Ag4PdNi3Mg [Imm2] by EAM (force field) → transverse speed of sound in a polycrystal 2.026 km/s, elastic Debye temperature 271.4 K
ordered Ti2PdSi1.5Ge0.5 [Amm2] by PET-OMAD-S (machine-learned potential) → transverse speed of sound in a polycrystal 3.687 km/s, elastic Debye temperature 497.8 K
Mg4NiRhCo2Sb4 [I222] by MACE-MPA-0 (machine-learned potential) → transverse speed of sound in a polycrystal 1.967 km/s, elastic Debye temperature 247.2 K
IrZn7Cr [Imm2] by SevenNet-0 (machine-learned potential) → transverse speed of sound in a polycrystal 0.877 km/s, elastic Debye temperature 122.6 K
ZrAg3NaSe3S [R3m] by MACE-MPA-0 (machine-learned potential) → transverse speed of sound in a polycrystal 1.463 km/s, elastic Debye temperature 161.6 K
YNa2KBrCl5 [P1] by PET-MAD-S 1.6 (machine-learned potential) → transverse speed of sound in a polycrystal 1.745 km/s, elastic Debye temperature 189.3 K
Co3MoSiGe3 [P1] by PET-OMat-S (machine-learned potential) → transverse speed of sound in a polycrystal 2.905 km/s, elastic Debye temperature 409.0 K
Co3FeLa2As2N2 [Cm] by MACE-MPA-0 (machine-learned potential) → transverse speed of sound in a polycrystal 2.696 km/s, elastic Debye temperature 369.4 K
Ba2SrCu3As3 [R32] by DFT-r2SCAN → transverse speed of sound in a polycrystal 2.546 km/s, elastic Debye temperature 290.2 K
Co5Zr4Sc [P4/mmm] by DFT-PBEsol → transverse speed of sound in a polycrystal 2.425 km/s, elastic Debye temperature 326.0 K
YSc3Al4O12 [Pm] by SevenNet-0 (machine-learned potential) → transverse speed of sound in a polycrystal 4.858 km/s, elastic Debye temperature 752.8 K
Bi3Y4La4Sb [I4mm] by DFT-r2SCAN → transverse speed of sound in a polycrystal 2.154 km/s, elastic Debye temperature 223.4 K
In4AlGa3N2As6 [Cm] by PET-OMat-S (machine-learned potential) → transverse speed of sound in a polycrystal 2.553 km/s, elastic Debye temperature 298.9 K
ordered Sc0.2In0.6Al0.2N [Imm2] by DFT-PBEsol → transverse speed of sound in a polycrystal 3.091 km/s, elastic Debye temperature 428.1 K
Al3GaIn2ScN7 [Cm] by MACE-MPA-0 (machine-learned potential) → transverse speed of sound in a polycrystal 3.795 km/s, elastic Debye temperature 541.6 K
La12AlLu2YO4 [Pmm2] by MACE-MPA-0 (machine-learned potential) → transverse speed of sound in a polycrystal 2.162 km/s, elastic Debye temperature 238.2 K
SnKH [Ama2] by DFT-PBEsol → transverse speed of sound in a polycrystal 1.674 km/s, elastic Debye temperature 185.4 K
ordered CuZn0.5Cd0.5GaS3 [P1] by DFT-r2SCAN → transverse speed of sound in a polycrystal 2.690 km/s, elastic Debye temperature 331.5 K
Co2WSiGe [Cmcm] by DFT-r2SCAN → transverse speed of sound in a polycrystal 2.370 km/s, elastic Debye temperature 341.5 K
ordered Ba2SiTe3.5S0.5 [Pm] by PET-OMat-S (machine-learned potential) → transverse speed of sound in a polycrystal 1.452 km/s, elastic Debye temperature 142.9 K
Pd8Cr [I4/mmm] by DFT-PBEsol (remark: not the ground state) → transverse speed of sound in a polycrystal 2.362 km/s, elastic Debye temperature 325.7 K
Ni2Ru2Co4Si3Ge [Pm] by PET-OMat-S (machine-learned potential) → transverse speed of sound in a polycrystal 3.129 km/s, elastic Debye temperature 459.7 K
ordered Ga2Se0.5S1.5Te [Cm] by PET-MAD-S 1.6 (machine-learned potential) → transverse speed of sound in a polycrystal 2.178 km/s, elastic Debye temperature 239.9 K
TiHf3P5 [Cm] by PET-MAD-S 1.6 (machine-learned potential) → transverse speed of sound in a polycrystal 3.324 km/s, elastic Debye temperature 412.4 K
Be5MnTe6 [Cm] by MACE-MPA-0 (machine-learned potential) → transverse speed of sound in a polycrystal 2.538 km/s, elastic Debye temperature 290.2 K
MnNi5 [P-62m] by DFT-PBEsol → transverse speed of sound in a polycrystal 3.149 km/s, elastic Debye temperature 476.3 K
ordered Ca3Sn0.5Si0.5O [Fm-3m] by DFT-PBEsol → transverse speed of sound in a polycrystal 3.967 km/s, elastic Debye temperature 470.7 K
ordered Rb2KAs0.5P0.5 [C2/m] by MACE-MPA-0 (machine-learned potential) → transverse speed of sound in a polycrystal 1.676 km/s, elastic Debye temperature 162.1 K
CsAuTe2Se [C2/c] by DFT-PBEsol → transverse speed of sound in a polycrystal 1.000 km/s, elastic Debye temperature 102.5 K
FeTi2Ta [Ama2] by EAM (force field) (remark: doubtful: it relaxed to a cell whose proportions differ from the given one's by over 8%) → transverse speed of sound in a polycrystal 2.299 km/s, elastic Debye temperature 303.6 K
Ni3PtPd [Pm] by EAM (force field) → transverse speed of sound in a polycrystal 2.010 km/s, elastic Debye temperature 291.2 K
Pt2NiCo21 [Immm] by SevenNet-l3i5 (machine-learned potential) → transverse speed of sound in a polycrystal 2.780 km/s, elastic Debye temperature 411.1 K